Computed values

Pt2Te3 (R-3m), Te-site S (site 1 of 3), 4.17% S by rev-vdW-DF2 -> electronic density of states near the Fermi level (within about 0.4 eV) 0.337 states/eV per atom
Zr3Cr8Al (P3m1), neutral Cr vacancy (site 2 of 4), 36-atom cell by r²SCAN+rVV10 -> electronic density of states near the Fermi level (within about 0.4 eV) 0.938 states/eV per atom
Cr2Ru (Fd-3m), neutral Cr on the Ru site, 24-atom cell by TASK -> electronic density of states near the Fermi level (within about 0.4 eV) 0.873 states/eV per atom
NiAgS4 (P2/c), neutral Ni on the Ag site, 24-atom cell by DFT (r2SCAN) -> electronic density of states near the Fermi level (within about 0.4 eV) 0.466 states/eV per atom
Fe6CoPt (Pmmm), Co-site Ru, 1 in 4 by DFT (PBEsol) -> electronic density of states near the Fermi level (within about 0.4 eV) 0.846 states/eV per atom, spin polarization ratio near the Fermi energy -27.64 %, total spin moment per cell 71.44 μ_B, maximum local spin moment 2.791 μ_B
Hf2CrSi2 (P4/mbm), neutral O interstitial, 30-atom cell by HISS -> electronic density of states near the Fermi level (within about 0.4 eV) 0.381 states/eV per atom, spin polarization ratio near the Fermi energy -31.64 %, total spin moment per cell 18.52 μ_B, maximum local spin moment 3.520 μ_B
Nb2RhCo2 (P4/mbm), Ag substituting for Rh, 1 in 6 by DFT (r2SCAN) -> electronic density of states near the Fermi level (within about 0.4 eV) 0.707 states/eV per atom
W3Si5C8 (Pm), neutral W vacancy (site 1 of 3), 64-atom cell by HISS -> electronic density of states near the Fermi level (within about 0.4 eV) 0.112 states/eV per atom
Zr3HfTi2Ge2P (Amm2) by DFT (LDA) -> electronic density of states near the Fermi level (within about 0.4 eV) 0.498 states/eV per atom
Ca4Al3Si (Pmm2), neutral missing Ca atom (next to 5 Al and 2 Si), 32-atom cell by HISS -> electronic density of states near the Fermi level (within about 0.4 eV) 0.437 states/eV per atom
Pd3Cu13 (Amm2), neutral Pd on the Cu site (site 6 of 7), 32-atom cell by DFT (r2SCAN) -> electronic density of states near the Fermi level (within about 0.4 eV) 0.310 states/eV per atom
MoCuAl4 (P4/mmm), Mo-site Cr, 1 in 4 by optB88-vdW -> electronic density of states near the Fermi level (within about 0.4 eV) 0.551 states/eV per atom, spin polarization ratio near the Fermi energy 4.30 %, maximum local spin moment 2.797 μ_B